{"formula": "TiTaNbC3", "sg": "I4mm, tetragonal", "case": "-0.5% uniaxial strain along [110]", "xc": "MACE-MPA-0 (machine-learned potential)", "energy relative to the unstrained cell [meV/atom]": 0.536, "uniaxial stress, positive in tension [GPa]": -3.163}
{"formula": "tricobalt tetrasulfide", "sg": "Fd-3m, cubic", "case": "+3.6% shear strain between [110] and [001]", "xc": "SevenNet-l3i5 (machine-learned potential)", "energy relative to the unstrained cell [meV/atom]": 2.121, "shear stress [GPa]": 1.318}